First-principles data

Crystal & System & Method & Remark & Defect formation energy, q = -1 [eV] \\
\hline
F interstitial in amorphous InGaZnO$_4$ (cooling rate 270 K/ps) & fluoride site in the -1 state, F bound to 2 In (2.12, 2.21 Å), E$_F$ at the CB edge, ref. ½F$_2$ & HSE06 (relaxed in HSE06) & a learned potential made the glass; not checked against measurements; one site in one model & -3.36 \\